LaBiAl2O6 in Imm2, No. 44 / r²SCAN+rVV10 / effective mass of electrons 0.38 m_e
LaNbO4 in P-4m2 / rSCAN (remark: doubtful) / effective mass of electrons 0.73 m_e